| Formula | Symmetry | experiment | Method | Result |
|---|---|---|---|---|
| LaZnSbO | #129 | - | r2SCAN | volumetric mass density 6.63 g/cc; signed distance to the hull of all other phases (positive above) -69 meV per atom; cohesive energy per atom 4.63 eV atom⁻¹ |
| K₃Cu₃Nb₂Se₈ | #15 | - | r2SCAN+rVV10 | volumetric mass density 4.36 g/cc; signed distance to the hull of all other phases (positive above) -2 meV per atom; cohesive energy per atom 4.11 eV atom⁻¹ |
| InAl₂N₃ | #36 | - | r2SCAN | volumetric mass density 4.92 g/cc; signed distance to the hull of all other phases (positive above) 8 meV per atom; cohesive energy per atom 5.10 eV atom⁻¹ |
| Zr₅CrSb₂ | #140 | - | r2SCAN | volumetric mass density 7.19 g/cc; signed distance to the hull of all other phases (positive above) 33 meV per atom; cohesive energy per atom 5.15 eV atom⁻¹; D(E_F) 0.75 per eV per atom |
| HoIrSi₂ | #63 | - | r2SCAN | volumetric mass density 9.72 g/cc; signed distance to the hull of all other phases (positive above) 33 meV per atom; D(E_F) 0.39 per eV per atom |
| Y₆Se₂S | #14 | - | r2SCAN | volumetric mass density 5.05 g/cc; signed distance to the hull of all other phases (positive above) 80 meV per atom; cohesive energy per atom 4.96 eV atom⁻¹; D(E_F) 0.63 per eV per atom |
| GaVSe₂O₈ | #14 | - | r2SCAN+U+rVV10 | volumetric mass density 4.44 g/cc; signed distance to the hull of all other phases (positive above) 6 meV per atom |
| MgZn₂N₂ | #164 | - | r2SCAN+rVV10 | volumetric mass density 5.65 g/cc; signed distance to the hull of all other phases (positive above) 23 meV per atom; cohesive energy per atom 3.32 eV atom⁻¹ |
| Mn₄Ta₂O₉ | #165 | density = 6.81 g/cm³ (hexagonal, Mn4Nb2O9 type, X-ray density) | r2SCAN+U | volumetric mass density 6.84 g/cc; signed distance to the hull of all other phases (positive above) -15 meV per atom |
| hexagonal Na3P | P63/mmc | density = 1.74 g/cm³ | r2SCAN | volumetric mass density 1.80 g/cc; signed distance to the hull of all other phases (positive above) -174 meV per atom; cohesive energy per atom 2.12 eV atom⁻¹ |
| CaScPt₂ | #123 | - | r2SCAN | volumetric mass density 10.23 g/cc; signed distance to the hull of all other phases (positive above) -1 meV per atom; cohesive energy per atom 5.52 eV atom⁻¹; D(E_F) 0.44 per eV per atom |
| FeTaSe₃ | #11 | - | r2SCAN+rVV10 | volumetric mass density 7.19 g/cc; signed distance to the hull of all other phases (positive above) 11 meV per atom; cohesive energy per atom 4.98 eV atom⁻¹; D(E_F) 0.10 per eV per atom |
| Sc₄Pd₂In₅ | #55 | - | r2SCAN | volumetric mass density 6.89 g/cc; signed distance to the hull of all other phases (positive above) 54 meV per atom; cohesive energy per atom 3.94 eV atom⁻¹; D(E_F) 0.56 per eV per atom |
| Ba₂In₂Bi₃ | #63 | - | r2SCAN | volumetric mass density 7.29 g/cc; signed distance to the hull of all other phases (positive above) 77 meV per atom; cohesive energy per atom 2.89 eV atom⁻¹; D(E_F) 0.41 per eV per atom |
| LiSmTe2 | R-3m | - | r2SCAN | volumetric mass density 5.70 g/cc; signed distance to the hull of all other phases (positive above) -25 meV per atom |
| SrCa₃O₄ | #221 | - | r2SCAN | volumetric mass density 3.83 g/cc; signed distance to the hull of all other phases (positive above) 45 meV per atom; cohesive energy per atom 5.54 eV atom⁻¹ |